First-principles data

Task: estimate the one-shot HSE06 on r2SCAN+rVV10 orbitals and geometries result for a freestanding (011)-oriented HfO2 thin film 8 cation layers thick, cut from the ferroelectric orthorhombic Pca2_1 phase (c-axis polarization, 4 H2O added to each side of the slab, in-plane cell area 37 Å²) (remark: this method missed its lab check; some molecules are loosely bound and turn easily; sensitive to the arrangement of H; the k-mesh can miss a band edge).
Answer: ionisation energy from the bulk band edge (polarisation's positive face) 6.33 eV and ionisation energy I from bulk E_v at the surface with negative bound charge 7.65 eV